First-principles data

Formula	Space group	Functional	Remark	Result
Ga2UBr8	C2/m	r2SCAN+rVV10	-	electron density of states mass 4.6 m_e; effective density of conduction states at 300 K 2.5e+20 per cm³; distance to the next conduction band of its spin 0.04 eV; distance to the conduction bottom of the other spin 0.87 eV; hole density of states mass 15 m_e; effective density of valence states at 300 K 1.4e+21 per cm³
NiPd14Ga	Amm2	r2SCAN	-	field gradient Vzz (Ni) -3.02 ×10²¹ V/m²; field gradient's asymmetry (Ni) 0.20; quadrupole coupling size (Ni) 11.8 MHz; highest NQR line (Ni) 5.95 MHz; field gradient Vzz (Ga) -2.93 ×10²¹ V/m²; field gradient's asymmetry (Ga) 0.07
K2ZnHfO4	I-4	r2SCAN	-	mean electron mass 0.50 electron masses
PaU2O8	Pmma	r2SCAN	-	electron mass (along b) 20 m_e
Rb3ZnH5	I4/mcm	r2SCAN	-	distance to the next valence band 0.77 eV
Cs5PtAs2	P6_3/mmc	r2SCAN+rVV10	-	states at the Fermi level per eV per atom of its element (Pt 5d) 1.22; states at the Fermi level per eV per atom of its element (As 4s) 0.005; states at the Fermi level per eV per atom of its element (As 4p) 1.21
hilgardite-type Eu2B5O9Cl	-	r2SCAN	-	magnetisation 0.78 T
CsLiLaCl5	C2/c	r2SCAN+rVV10	-	volume 33.3 Å³ per atom
Pd5Sn2	Ibam	r2SCAN	-	volume 16.8 Å³ per atom
Sr2Rh2Zn	Immm	r2SCAN	-	states at the Fermi level per eV per atom of its element (Sr 4d) 0.26; states at the Fermi level per eV per atom of its element (Rh 4d) 0.46; states at the Fermi level per eV per atom of its element (Zn 3d) 0.015
Pb4TiO6	Cc	r2SCAN	-	distance to the next valence band 0.15 eV
Hf3Pd4Zn4	Immm	r2SCAN	-	nearest neighbours (Pd–Zn) 2.51 Å; nearest neighbours (Hf–Hf) 2.89 Å
Na3Nd2AcTe6	C2/m	r2SCAN+rVV10	-	mean electron mass 0.46 electron masses
LiLa3B2O8	P-3m1	r2SCAN	-	nearest neighbours (B–O) 1.45 Å; nearest neighbours (Li–O) 2.07 Å; nearest neighbours (La–O) 2.25 Å
CsNaTcF6	P-31c	r2SCAN	-	quadrupole coupling size (Na) 1.65 MHz; highest NQR line (Na) 0.824 MHz; field gradient Vzz (Tc) 0.80 ×10²¹ V/m²; field gradient's asymmetry (Tc) 0.00; quadrupole coupling size (Tc) 2.50 MHz; highest NQR line (Tc) 0.416 MHz
Cu2Si	P-62m	r2SCAN	metallic, and in good metals electrons carry most of the heat	electronic thermal conductivity by Wiedemann Franz at 300 K 45 W/(m K); bulk over shear modulus 3.56; longitudinal sound speed 5.40 km/s; transverse sound speed 2.44 km/s; mean sound speed 2.75 km/s; Debye temperature 358 K; minimum lattice thermal conductivity 1.1 W/(m K)
KRu(PO4)2	P-1	r2SCAN	-	quadrupole coupling size (Ru) 29.5 MHz; highest NQR line (Ru) 8.39 MHz; field gradient Vzz (P) -5.15 ×10²¹ V/m²; field gradient's asymmetry (P) 0.18
Li2CuP	P63/mmc	r2SCAN	-	unscreened plasma energy of free electrons 2.56 eV; least unscreened plasma energy over polarisations 1.82 eV; lowest plasmon 0.90 eV; width of clear window above plasmon 0.71 eV; sunlight absorbed by an opaque piece 70 %; daylight through a 10 nm film 55 %
Ca3PI3	I4_132	r2SCAN+rVV10 shifted to the HSE06 gap	-	onset of direct absorption at 10 per μm 3.43 eV; direct absorption at 589 nm 0.00 per μm; efficiency of an ideal solar cell 0.5 μm thick by direct absorption 3.8 %
CaAlPaO5	C2/c	r2SCAN	-	volume 14.4 Å³ per atom
La8Ge5Se	I-4	r2SCAN	-	elastic constant (C16) 0.1 GPa
Ti4V2O9	Cc	r2SCAN+U	-	electron density of states mass 13 m_e; effective density of conduction states at 300 K 1.2e+21 per cm³; distance to the next conduction band of its spin 0.00 eV; distance to the conduction bottom of the other spin 0.01 eV; hole mass 8.9 m_e; hole density of states mass 4.7 m_e
Nb3V	Cmcm	r2SCAN	-	plasma frequency 4.72 eV; rms Fermi velocity 3.68 ×10⁵ m/s; resistivity times mean free path 8.89 ×10⁻¹⁶ Ω m²; lowest plasma frequency 3.91 eV; highest plasma frequency 5.78 eV; resistivity times mean free path along best axis 5.73 ×10⁻¹⁶ Ω m²
Y3Se2S	P-3m1	r2SCAN	-	resistivity times mean free path along worst axis 12.9 ×10⁻¹⁶ Ω m²
Ca2Pd2ZnGa	Ibam	r2SCAN	-	electrons per atom (filled shells, Pd 4d) 9.5; band centre from the Fermi level (filled shells, Pd 4d) -3.24 eV; electrons per atom (filled shells, Zn 3d) 10; band centre from the Fermi level (filled shells, Zn 3d) -7.40 eV; electrons per atom (filled shells, Ga 4s) 1.4; band centre from the Fermi level (filled shells, Ga 4s) -6.31 eV
TiTa2P	Cmcm	r2SCAN	-	unscreened plasma energy of free electrons 3.77 eV; least unscreened plasma energy over polarisations 3.71 eV; lowest plasmon 20.87 eV; sunlight absorbed by an opaque piece 44 %; daylight through a 10 nm film 21 %; width of hyperbolic range 0.00 eV
Li2TlInTe4	I-4	r2SCAN shifted to the HSE06 gap + spin-orbit coupling	-	refractive index at 589 nm (across c) 3.58; refractive index at 589 nm (along c) 3.55
Gd2SnI2	P-3m1	r2SCAN+rVV10	-	mean Bader basin volume (Gd) 19.8 Å³; mean Bader basin volume (Sn) 41.7 Å³; mean Bader basin volume (I) 48.8 Å³
Rb2Ag3PaBr12	R-3m	r2SCAN+rVV10	-	band centre from the Fermi level (filled shells, Pa 5f) -2.13 eV; electrons per atom (filled shells, Br 4p) 5.4; band centre from the Fermi level (filled shells, Br 4p) -2.41 eV
BaCoCr2O8	C2/m	r2SCAN+U	-	other spins edge below the valence band top 0.65 eV; other spins edge above the conduction band bottom 0.33 eV
SrGe2	R-3m	r2SCAN	-	states at the Fermi level 0.13 per eV per atom
PdAg2Sn4	C2/m	r2SCAN	-	energy of formation -0.08 eV per atom